PBEsol run on InAl3Hg2Se8 (space group C2, #5) finished: cell volume per atom = 25.9 Å³ per atom